Calculations on RhPdCu₆ [No. 123] with PET-OMat-S (machine-learned potential) yield a lowest zone-centre optic mode frequency (negative when imaginary) of 106.0 cm^-1.